Simulation summary

formula; symmetry; case; method; remark; surface energy [J m-2]
Zr3Hf; P63/mmc, No. 194; (11-20) face; DFT (r2SCAN); -; 1.83
PrBi7Sn6O24; P1; (001) surface; DFT (r2SCAN); -; 0.81
Mg2Si5N8; Cc, No. 9; (001) face; DFT (r2SCAN); may be polar; 2.51
Rh4ScSi2; Pnma, No. 62; (110) face; DFT (r2SCAN); -; 2.09
Sc2CO; R-3m; (10-14) surface; DFT (r2SCAN); -; 1.29
kusachiite (copper bismuth oxide); -; (001) face; r2SCAN+U; -; 0.46
WHf7O16; P1, No. 1; (001) face; DFT (r2SCAN); -; 1.46
Cu2BaSb2; P4/nmm, No. 129; (100) face; DFT (r2SCAN); -; 0.63
Bi8Se3; R-3m; (01-15) surface; r2SCAN+rVV10; -; 0.49
W2Mn3Si; P63/mmc; (10-11) surface; DFT (r2SCAN); -; 2.83
In2SiTe; I-42d; (211) surface; r2SCAN+rVV10; -; 0.67
WZnN2; P63mc, No. 186; (10-12) face; r2SCAN+rVV10; -; 2.65
Al6Cu5; Immm, No. 71; (112) face; DFT (r2SCAN); -; 1.15
RbP3O8; P-3, No. 147; (11-21) face; DFT (r2SCAN); -; 0.54
NbZrN2; P63/mmc, No. 194; (10-12) face; DFT (r2SCAN); -; 1.56
Na16Rb7CsSb8Se32; I-42m, No. 121; (101) face; DFT (r2SCAN); -; 0.26